Computed values

crystal; space group; method; remark; formation energy from the elements [eV per atom]
orthorhombic EuCoO3; -; r2SCAN; doubtful; -2.23
YIrO4; P2_1/c; SevenNet-0 (machine-learned potential); -; -1.94
Ti4SiC2Sb; P-6m2; r²SCAN+SOC; doubtful: it includes the strain energy of another functional's geometry; -0.83
CaScTiPt2; I-4m2; PBEsol; -; -0.85
Ti2CoIn; C2/m; r2SCAN; -; -0.26
LuSc3CS3; Amm2; PBEsol; -; -1.73
VMo4Ge3; I4/mcm; PET-MAD-S 1.6 (machine-learned potential); -; -0.19
HgGeSe; Pmn2_1; PBEsol+D3(BJ); doubtful: it includes the strain energy of another functional's geometry; -0.08